Simulation summary

formula  case  theory  remark  energy measured from the monoclinic (P21/c) bulk and a reservoir of free H$_2$O at 0 K [meV per cation]
freestanding ZrO$_2$ membrane with (111) faces and 3 cation layers, derived from the monoclinic P21/c polymorph  double-sided H$_2$O adsorption, 4 per side per 49 Å² cell  HSE06 on r2SCAN+rVV10 geometries  not checked against measurements  -42.9
freestanding Hf$_{0.5}$Zr$_{0.5}$O$_2$ membrane with (111) faces and 5 cation layers, derived from the monoclinic P21/c polymorph  interleaved Hf and Zr planes, top and bottom surfaces each with 1 H$_2$O adsorbed per 49 Å² cell  r2SCAN on r2SCAN+rVV10 geometries  not checked against measurements  264.4